{"compound": "monoclinic Ga2I3", "space_group": "P2_1/c, No. 14", "method": "r2SCAN+rVV10", "magnetic moment [μ_B/atom]": 0.00}
{"compound": "SnTa2O6", "space_group": "C2/c", "method": "r²SCAN", "magnetic moment [μ_B/atom]": 0.00}
{"compound": "orthorhombic CaLaPdGa", "space_group": "Amm2, No. 38", "method": "r²SCAN", "magnetic moment [μ_B/atom]": 0.00}
{"compound": "rhombohedral CaZnO2", "space_group": "R-3m, No. 166", "method": "r²SCAN", "magnetic moment [μ_B/atom]": 0.00}
{"compound": "cubic Be4P6N12Se", "space_group": "I-43m, No. 217", "method": "r²SCAN", "magnetic moment [μ_B/atom]": 0.00}
{"compound": "cubic elpasolite Cs2KYF6", "method": "r²SCAN", "magnetic moment [μ_B/atom]": 0.00}
{"compound": "tetragonal Ba2TaMo3P4", "space_group": "P4_2/mcm, No. 132", "method": "GGA-PBE", "magnetic moment [μ_B/atom]": 0.00}
{"compound": "monoclinic Pb8Zn3F22", "space_group": "Pc, No. 7", "method": "r²SCAN", "magnetic moment [μ_B/atom]": 0.00}
{"compound": "cubic TlOF (thallium(III) oxide fluoride)", "space_group": "P-43m, No. 215", "method": "r²SCAN", "magnetic moment [μ_B/atom]": 0.00}
{"compound": "trigonal Rb2CaMgCl6", "space_group": "P-3m1, No. 164", "method": "r2SCAN+rVV10", "magnetic moment [μ_B/atom]": 0.00}
{"compound": "orthorhombic HfNF", "space_group": "Fmmm, No. 69", "method": "r²SCAN", "magnetic moment [μ_B/atom]": 0.00}
{"compound": "orthorhombic Ba3WN4", "space_group": "Pbca, No. 61", "method": "r²SCAN", "magnetic moment [μ_B/atom]": 0.00}
{"compound": "triclinic Y2ThCu4", "space_group": "P-1, No. 2", "method": "r²SCAN", "magnetic moment [μ_B/atom]": 0.00}
{"compound": "ThCr2Si2-type LuIr2Si2", "method": "r2SCAN+rVV10", "magnetic moment [μ_B/atom]": 0.00}
{"compound": "tetragonal CsKTl2Cl4", "space_group": "I4mm, No. 107", "method": "r²SCAN", "magnetic moment [μ_B/atom]": 0.00}
{"compound": "Ba2BiAlO6", "space_group": "Fm-3m", "method": "r²SCAN", "magnetic moment [μ_B/atom]": 0.00}
{"compound": "orthorhombic SrMgH4", "space_group": "Cmc2_1, No. 36", "method": "rev-vdW-DF2", "magnetic moment [μ_B/atom]": 0.00}
{"compound": "orthorhombic lanthanum indium oxide", "method": "r²SCAN", "magnetic moment [μ_B/atom]": 0.00}
{"compound": "Heusler CuAuZn2", "space_group": "Fm-3m, No. 225", "method": "GGA-PBE", "magnetic moment [μ_B/atom]": 0.00}
{"compound": "orthorhombic PdAuSn2", "space_group": "Pmma, No. 51", "method": "r²SCAN", "magnetic moment [μ_B/atom]": 0.00}
{"compound": "monoclinic ZnIn2O2Cl4", "space_group": "C2/m, No. 12", "method": "vdW-DF-cx", "magnetic moment [μ_B/atom]": 0.00}
{"compound": "monoclinic BaLa3Pr2Ni6", "space_group": "P2_1/m, No. 11", "method": "r²SCAN", "remark": "4f moments left out", "magnetic moment [μ_B/atom]": 0.00}
{"compound": "hexagonal LaF3 (lanthanum(III) fluoride)", "space_group": "P6_3/mmc, No. 194", "method": "r²SCAN", "magnetic moment [μ_B/atom]": 0.00}
{"compound": "tetragonal Co2ZnGa", "space_group": "I4/mmm, No. 139", "method": "r²SCAN", "magnetic moment [μ_B/atom]": 0.00}
{"compound": "TaNbMo", "space_group": "Fmm2", "method": "r²SCAN", "magnetic moment [μ_B/atom]": 0.00}
{"compound": "tetragonal YOCl", "space_group": "P4/nmm", "method": "r2SCAN+rVV10", "magnetic moment [μ_B/atom]": 0.00}
{"compound": "hexagonal Lu2Ni2I", "space_group": "P6_3/mmc, No. 194", "method": "r2SCAN+rVV10", "magnetic moment [μ_B/atom]": 0.00}
{"compound": "defect chalcopyrite mercury selenogallate", "method": "HSE06+D3", "magnetic moment [μ_B/atom]": 0.00}
{"compound": "orthorhombic YbAu2", "space_group": "Imma, No. 74", "method": "r2SCAN+rVV10", "magnetic moment [μ_B/atom]": 0.00}
{"compound": "monoclinic Ca3Be4Zn2As6", "space_group": "C2/m, No. 12", "method": "r2SCAN+rVV10", "magnetic moment [μ_B/atom]": 0.00}
{"compound": "wadeite-type potassium tetrasilicate", "method": "r²SCAN", "magnetic moment [μ_B/atom]": 0.00}
{"compound": "CsLiWO4", "space_group": "P21/c", "method": "r²SCAN", "magnetic moment [μ_B/atom]": 0.00}